SnONH (C2/m, no. 12) | r²SCAN+rVV10, quasi-harmonic to first order | thermal expansion coefficient along the c axis at room temperature calculated with r2SCAN 4.3 ppm/°C